Calculated properties

amorphous gallium zinc oxide with an atomic Ga:Zn ratio of 1:1, Ga atom (bonded to 4 O; 2.37 Å from the defect) at interstitial H (charge +1; as a hydroxyl; nearest metals Ga at 2.4 Å, Zn at 2.6 Å, Ga at 3.2 Å, Zn at 3.4 Å and Zn at 3.6 Å) by LAK on r2SCAN geometries (remark: such values missed their lab check; a learned potential made the glass; includes a lasting rearrangement of the glass) => ⁷¹Ga C_Q 16.4 MHz
amorphous gallium zinc oxide with an atomic Ga:Zn ratio of 5:1, Ga atom (neighbours O at 1.80, 1.81, 1.84 and 1.89 Å; nearest metal Ga at 3.13 Å; 2.36 Å from the defect) at interstitial H (charge +1; as a hydroxyl; nearest metals Ga at 2.4 Å, Zn at 2.5 Å, Zn at 2.5 Å, Ga at 2.6 Å and Ga at 2.8 Å) by HSE06 on r2SCAN geometries (remark: such values missed their lab check; a learned potential made the glass) => ⁷¹Ga C_Q 17.8 MHz, asymmetry parameter of the nuclear quadrupole interaction 0.46
amorphous indium gallium oxide with an atomic In:Ga ratio of 1:5, Ga atom (bonded to 6 O; 2.92 Å from the defect) at interstitial H (charge -1; as H on metal; nearest metals Ga at 1.6 Å, Ga at 1.9 Å, Ga at 2.6 Å, Ga at 2.9 Å and Ga at 3.0 Å) by LAK on r2SCAN geometries (remark: such values missed their lab check; a learned potential made the glass; usually not the lowest form at this charge; the sign means little, as η is near 1) => ⁷¹Ga C_Q 4.2 MHz
amorphous gallium zinc oxide with an atomic Ga:Zn ratio of 2:1, Ga atom (bonded to 5 O; to 4 O without the defect; 3.94 Å from the defect) at interstitial H (charge +1; as a hydroxyl; nearest metals Ga at 2.4 Å, Zn at 2.4 Å, Ga at 2.6 Å, Ga at 3.1 Å and Ga at 3.3 Å) by r2SCAN (remark: such values missed their lab check; a learned potential made the glass) => ⁷¹Ga C_Q -18.4 MHz, asymmetry parameter of the nuclear quadrupole interaction 0.64
amorphous InGaZnO_x (In/Ga/Zn molar ratio 1/4/1), Ga atom (bonded to 4 O; 3.73 Å from the defect) at an O vacancy (charge +2; the missing O was bonded to 2 Ga and 1 Zn; nearest metals Ga at 2.0 Å, Ga at 2.3 Å, Ga at 2.6 Å, Zn at 2.7 Å and In at 3.4 Å) by LAK on r2SCAN geometries (remark: such values missed their lab check; a learned potential made the glass; includes a lasting rearrangement of the glass) => ⁷¹Ga C_Q 11.3 MHz
amorphous indium gallium oxide with an atomic In:Ga ratio of 1:2, Ga atom (bonded to 4 O; 3.57 Å from the defect) at an O vacancy holding one H (charge -1; as H on metal; the missing O was bonded to 2 In and 2 Ga; nearest metals In at 1.8 Å, Ga at 2.0 Å, In at 2.1 Å, Ga at 2.5 Å and Ga at 3.7 Å) by r2SCAN (remark: such values missed their lab check; a learned potential made the glass; metals trap two of the electrons, and in HSE06 such forms are almost never as stable as charge +1) => ⁷¹Ga C_Q -15.7 MHz, asymmetry parameter of the nuclear quadrupole interaction 0.38
amorphous gallium zinc oxide with an atomic Ga:Zn ratio of 1:2, Ga atom (bonded to 4 O; 3.44 Å from the defect) at an O vacancy (charge 0; the missing O was bonded to 2 Ga and 1 Zn; nearest metals Zn at 1.5 Å, Ga at 1.9 Å, Ga at 2.4 Å, Zn at 3.2 Å and Zn at 3.4 Å) by HSE06 on r2SCAN geometries (remark: such values missed their lab check; a learned potential made the glass; the sign means little, as η is near 1) => ⁷¹Ga C_Q -8.5 MHz
amorphous Ga2O3, Ga atom (bonded to 5 O; 2.91 Å from the defect) at an O vacancy holding one H (charge -1; as H on metal; the missing O was bonded to 3 Ga; nearest metals Ga at 2.0 Å, Ga at 2.0 Å, Ga at 2.6 Å, Ga at 2.7 Å and Ga at 3.0 Å) by r2SCAN (remark: such values missed their lab check; a learned potential made the glass; metals trap two of the electrons) => ⁷¹Ga C_Q 12.7 MHz, asymmetry parameter of the nuclear quadrupole interaction 0.80
amorphous indium gallium oxide with an atomic In:Ga ratio of 2:1, Ga atom (bonded to 5 O; 3.91 Å from the defect) at an O vacancy (charge 0; the missing O was bonded to 2 In and 1 Ga; nearest metals Ga at 1.5 Å, In at 1.9 Å, In at 2.4 Å, In at 3.2 Å and Ga at 3.3 Å) by HSE06 on r2SCAN geometries (remark: such values missed their lab check; a learned potential made the glass) => ⁷¹Ga C_Q 9.8 MHz
amorphous In-Ga-Zn oxide (In:Ga:Zn = 4:1:1), Ga atom (bonded to 5 O; 3.73 Å from the defect) at interstitial H (charge -1; as a hydroxyl; nearest metals Zn at 2.4 Å, In at 2.7 Å, In at 3.1 Å, Ga at 3.1 Å and Ga at 3.2 Å) by r2SCAN (remark: such values missed their lab check; a learned potential made the glass; it may ionize in a larger cell; metals trap two of the electrons, and in HSE06 such forms are almost never as stable as charge +1; includes a lasting rearrangement of the glass) => ⁷¹Ga C_Q -18.1 MHz, asymmetry parameter of the nuclear quadrupole interaction 0.66
amorphous InGaZnO_x (In/Ga/Zn molar ratio 3/1/2), Ga atom (with a share of the trapped electrons; neighbours O at 1.91, 1.91 and 1.93 Å; nearest metal Zn at 2.42 Å; 1.98 Å from the defect) at an O vacancy holding one H (charge -1; as H on metal; the missing O was bonded to 1 In, 1 Ga and 2 Zn; nearest metals Ga at 2.0 Å, Zn at 2.1 Å, Zn at 2.1 Å, In at 2.5 Å and Ga at 3.3 Å) by LAK on r2SCAN geometries (remark: such values missed their lab check; a learned potential made the glass; it may ionize in a larger cell; metals trap two of the electrons, and in HSE06 such forms are almost never as stable as charge +1; the sign means little, as η is near 1) => ⁷¹Ga C_Q -18.1 MHz, asymmetry parameter of the nuclear quadrupole interaction 0.85
amorphous InGaZnO_x (In/Ga/Zn molar ratio 2/1/3), Ga atom (bonded to 4 O; 3.48 Å from the defect) at an O vacancy holding one H (charge +1; as H on metal; the missing O was bonded to 2 In and 2 Zn; nearest metals Zn at 2.0 Å, In at 2.1 Å, In at 2.4 Å, Zn at 2.5 Å and Zn at 3.5 Å) by HSE06 on r2SCAN geometries (remark: such values missed their lab check; a learned potential made the glass) => ⁷¹Ga C_Q 15.1 MHz
amorphous InGaZnO_x (In/Ga/Zn molar ratio 1/3/2), Ga atom (bonded to 4 O; 3.13 Å from the defect) at interstitial H (charge +1; as a hydroxyl; nearest metals Zn at 2.3 Å, Ga at 2.3 Å, Zn at 2.8 Å, Ga at 2.9 Å and Ga at 3.0 Å) by HSE06 on r2SCAN geometries (remark: such values missed their lab check; a learned potential made the glass; includes a lasting rearrangement of the glass) => ⁷¹Ga C_Q 25.4 MHz
amorphous In-Ga-Zn oxide (In:Ga:Zn = 1:2:1), Ga atom (bonded to 4 O at 1.82 to 1.88 Å), defect-free, quenched sample 6 by r2SCAN with semicore states (remark: such values missed their lab check; a learned potential made the glass) => ⁷¹Ga C_Q 15.4 MHz
amorphous In-Ga oxide (In:Ga = 1:1), Ga atom (bonded to 4 O; 3.66 Å from the defect) at interstitial H (charge +1; as a hydroxyl; nearest metals Ga at 2.3 Å, Ga at 2.4 Å, Ga at 2.7 Å, Ga at 2.8 Å and In at 2.9 Å) by r2SCAN (remark: such values missed their lab check; a learned potential made the glass; the sign means little, as η is near 1) => ⁷¹Ga C_Q -16.7 MHz, asymmetry parameter of the nuclear quadrupole interaction 0.91
InGaZnO4 (amorphous), Ga atom (bonded to 4 O; 3.55 Å from the defect) at an O vacancy holding one H (charge -1; as H on metal; the missing O was bonded to 2 Ga and 1 Zn; nearest metals Ga at 1.5 Å, Ga at 1.5 Å, Zn at 2.0 Å, Zn at 3.8 Å and In at 3.8 Å) by HSE06 on r2SCAN geometries (remark: such values missed their lab check; a learned potential made the glass; metals trap two of the electrons, and in HSE06 such forms are almost never as stable as charge +1) => ⁷¹Ga C_Q 11.8 MHz